Compound  Space group  System  Functional  Remark  Result
gas-phase dissociative electron attachment e⁻ + HfCl(NMe2) → HfCl + NMe2⁻  -  -  CCSD(T)//ωB97X-D3(BJ)  not checked against measurements; the spin-orbit correction may lower a closed shell slightly too much  thermochemical threshold energy at 0 K 3.67 eV
monoclinic HfO₂  P2₁/c, monoclinic  (C_O + Hᵢ) complex, O site with Hf coordination number 3 and average bond distance 2.08 Å, supercell moment 0 μB for charge +3, 1 μB for charge +2, metastable atomic arrangement for charge +3  DD-r2SCAN  it has rearranged away from the named sites; one charge is never the lowest (negative U); the carrier changes its orbital on the way; one vibration describes it poorly; the host also self-traps holes; such barriers missed their lab check, and real ones can be far lower  classical capture barrier from the configuration-coordinate curves (hole capture at charge +2) 0.17 eV
gaseous Rh(MeCp)2  -  name: bis(methylcyclopentadienyl)rhodium  ωB97M-V without VV10//ωB97X-D3(BJ)  -  dipole moment 0.52 D
OH-terminated amorphous Al₂O₃ (7.2 OH nm⁻²)  -  reaction MoCl5 → MoCl4* + Cl* at a full inhibitor layer of CF3C2H4SH (bound by CF3C2H4SH + OH* → C3H4SF3* + H2O; 2.7 per nm²), 10 Pa gas pressure, 1.11 nm² cell  transition-state theory on optB88-vdW//r2SCAN+rVV10  not checked against measurements; a product has no bond to the surface, and might desorb; a surface atom is drawn up, over an unknown barrier; from a constrained structure, not a true saddle; one patch of a glass that a learned potential made; other bonds change too; the product can fall back, so it assumes a further step that takes 1 s; the slab has a lower form; with estimated vibrations  log10 of the net rate per site in s⁻¹, ignoring competing reactions (250 °C) -2.3; log10 of the net rate per site in s⁻¹, ignoring competing reactions (400 °C) -1.1; log10 of the net rate per site in s⁻¹, ignoring competing reactions (550 °C) -3.3
splitting of chemisorbed CH₃CH₂CH₂ into adsorbed CH₃CH₂CH and a hydrogen adatom on Al-terminated Al₃Ta(110)  -  -  harmonic transition-state theory on rev-vdW-DF2  this method missed its lab check on barriers  log10 of the forward rate constant in s⁻¹ (200 °C) -2.3; log10 of the forward rate constant in s⁻¹ (300 °C) 0.3; log10 of the forward rate constant in s⁻¹ (400 °C) 2.2; log10 of the backward rate constant in s⁻¹ (300 °C, per site at unit coverages) 4.7
amorphous SiO2  -  one H2O molecule  transition-state theory on rev-vdW-DF2 on r2SCAN+rVV10 geometries  the same calculation in r2SCAN+rVV10 missed its lab check on average over such films; a learned potential made the glass; uncertain by an order of magnitude or more; a real film may be far more permeable; in some cells what the saddle joins is unconfirmed, or the barrier is only a lower bound for its path, or the gas only turns or shifts at the saddle, or one of the path's saddles is unconfirmed, so the barrier may be too low, or the top is approximate, as no saddle converged, or a lower path may be missing  log10 of the permeability in mol/(m s Pa) (dilute gas, 200 °C, median over 5 cells) -18.6; log10 of the permeability in mol/(m s Pa) (dilute gas, 400 °C, median over 5 cells) -17.5; log10 of the permeability in mol/(m s Pa) (dilute gas, 900 °C, median over 5 cells) -16.3
GaN  -  Zr_Ga center, q = +1, defect density 1×10²⁰ cm⁻³, RTA at 300 K, without phonon-carrier scattering  r2SCAN + T-matrix and Boltzmann transport  this method missed its lab check on dopants that give free carriers; the defect's scattering is probably a little low  phonon frequency (below which 50% of the heat is carried) 2.7 THz; phonon mean free path (below which 50% of the heat is carried) 380 nm
Ti + Ir system (two neutral atoms in free space)  -  b = 0 trajectory on the lowest electronic state found, as a function of relative translational energy  scalar-relativistic LDA  not checked against measurements; lacks spin-orbit coupling, which matters here  distance of closest approach (at 1 eV) 1.485 Å; distance of closest approach (at 3 eV) 1.455 Å; distance of closest approach (at 10 eV) 1.376 Å; distance of closest approach (at 30 eV) 1.245 Å; distance of closest approach (at 100 eV) 1.045 Å